First-principles data

tungsten digermanide(1 1 0) surface [I4/mmm], 9.4 Å thick film / DFT (PBEsol) / average nearest-neighbor distance ⟨d$_{NN}$⟩: 2.580 Å / slab thickness between the outermost nuclei: 7.264 Å / separation of the closest pair of atoms: 2.546 Å
CoPt(0 0 1) surface [Pmma], 9.1 Å thick film / DFT (PBEsol) / average nearest-neighbor distance ⟨d$_{NN}$⟩: 2.559 Å / slab thickness between the outermost nuclei: 7.319 Å / separation of the closest pair of atoms: 2.525 Å
InGa$_{2}$Al$_{2}$As$_{5}$(1 0 0) surface [I$\bar{4}$m2], 8.1 Å thick film / DFT (PBEsol) / average nearest-neighbor distance ⟨d$_{NN}$⟩: 2.460 Å / slab thickness between the outermost nuclei: 6.817 Å / separation of the closest pair of atoms: 2.422 Å
Lu [P63/mmc], (0001) surface, 16.4 Å film / DFT (PBE) / average nearest-neighbor distance ⟨d$_{NN}$⟩: 3.384 Å / slab thickness between the outermost nuclei: 13.62 Å / separation of the closest pair of atoms: 3.371 Å
silica(0 1 0) surface [Pna2$_{1}$], 10.6 Å thick film / DFT (PBEsol) / average nearest-neighbor distance ⟨d$_{NN}$⟩: 1.595 Å / slab thickness between the outermost nuclei: 9.464 Å / separation of the closest pair of atoms: 1.520 Å
iron(1 1 1) surface [Fm$\bar{3}$m], 7.9 Å thick film / DFT (PBEsol) (remark: doubtful) / average nearest-neighbor distance ⟨d$_{NN}$⟩: 2.335 Å / slab thickness between the outermost nuclei: 5.772 Å / separation of the closest pair of atoms: 2.335 Å
CdHgZnS$_{3}$(11$\bar{2}$0) surface [P3m1], 6.0 Å thick film / DFT (PBEsol) / average nearest-neighbor distance ⟨d$_{NN}$⟩: 2.379 Å / slab thickness between the outermost nuclei: 4.548 Å / separation of the closest pair of atoms: 2.248 Å
MnP-type palladium monogermanide(0 1 0) surface [Pnma], 5.4 Å thick film / DFT (PBEsol) / average nearest-neighbor distance ⟨d$_{NN}$⟩: 2.454 Å / slab thickness between the outermost nuclei: 3.401 Å / separation of the closest pair of atoms: 2.450 Å
W2Mo [C2/m], (100) surface, 9.5 Å film / DFT (PBE) / average nearest-neighbor distance ⟨d$_{NN}$⟩: 2.670 Å / slab thickness between the outermost nuclei: 7.662 Å / separation of the closest pair of atoms: 2.647 Å
Mg$_{2}$SSe(11$\bar{2}$0) surface [P3m1], 10.4 Å thick film / DFT (PBE) / average nearest-neighbor distance ⟨d$_{NN}$⟩: 2.453 Å / slab thickness between the outermost nuclei: 8.809 Å / separation of the closest pair of atoms: 2.366 Å
In4AlP2As3 [C2], (100) surface, 18.7 Å film / DFT (PBEsol) / average nearest-neighbor distance ⟨d$_{NN}$⟩: 2.506 Å / slab thickness between the outermost nuclei: 18.54 Å / separation of the closest pair of atoms: 2.375 Å
Fe3PtPdNi [Amm2], (010) surface, 5.5 Å film / DFT (PBEsol) / average nearest-neighbor distance ⟨d$_{NN}$⟩: 2.496 Å / slab thickness between the outermost nuclei: 3.824 Å / separation of the closest pair of atoms: 2.445 Å